Computed values

## patronite VS4 (C2/c), neutral S vacancy, site 8f at 0.22 0.2 0.74, S-rich
r2SCAN+rVV10 results
unrelaxed defect formation energy: 1.24 eV
change in total magnetic moment: 0.0 Bohr magnetons

## Fr2ZrW3O12 (C2), N on O's site, site 4c at 0.13 0.69 0.69
r2SCAN with HSE06 band edges results
unpaired-spin count for q = +3: 0.00
unpaired-spin count for q = +2: 1
unpaired-spin count for q = +1: 0.00
unpaired-spin count for q = -1: 0.00

## devitrite (Ca3Na2Si6O16), Na_Ca defect, 2i site at (0.47, 0.62, 0.62), under the growth conditions most favorable for the defect
r2SCAN with HSE06 band edges results
remark: further charges may be stable
ΔE_f(q = 0) with the Fermi energy at the VBM: 1.26 eV
ΔE_f(q = -1) with the Fermi energy at the VBM: 3.07 eV

## barium cuprate (BaCuO2) (Cmcm), (010) slab, terminated by Ba over 2 O, from the bulk band edges
DFT-HSE06 results
IP: 3.78 eV

## NbZrP(210) surface (Pnma), terminated by P over Zr
DFT-r2SCAN results
mean in-plane tensile surface stress: 2.0 N/m

## Y2C3 (I-43d), (100) surface, ending in half a plane of C over Y2C
DFT-r2SCAN results
specific surface energy: 1.31 J/m²

## VIn3O6(21-34) surface (R-3), terminated by InO over InO and O
DFT-r2SCAN results
vacuum work function: 4.43 eV

## CuP10(-111) surface (P-1), terminated by P over 2 Cu, from the bulk band edges
r2SCAN+rVV10 results
IP: 5.04 eV